According to the Bethe-Salpeter equation (on r²SCAN's bands), BaYInWO6 (space group R3m) has a binding energy of the lowest singlet exciton by the Bethe-Salpeter equation of 0.396 eV, a height of the lowest singlet exciton above the lowest triplet of 111.5 meV, a best-polarised oscillator strength of the first bright exciton of 0.8 per nm³, a total oscillator strength of the first bright exciton of 0.77 per nm³, a separation of the lowest singlet from the first that isn't dark of 191 meV and a separation of the first bright exciton from the lowest singlet of 191 meV.